Computed values

monoclinic HfO2 (P21/c), C on O's site next to Ca on Hf's site, charge 0, spin 1, on the O site with 3 Hf at a mean 2.08 Å, about C1 symmetry, nucleus: O with 3 Hf at 2.02 to 2.10 Å, 2.67 Å from the atom with the most spin; hybrid DFT (HSE06); isotropic ¹⁷O hyperfine constant A_iso -11.1 MHz; axial component of the ¹⁷O hyperfine tensor, (A∥ − A_iso)/2 -3.98 MHz; net spin within the atom's Voronoi cell 0.052 electrons; net s-electron spin within the atom's projector augmented-wave sphere 0.003 electrons; atomic p spin population ρ_p (PAW sphere) 0.036 electrons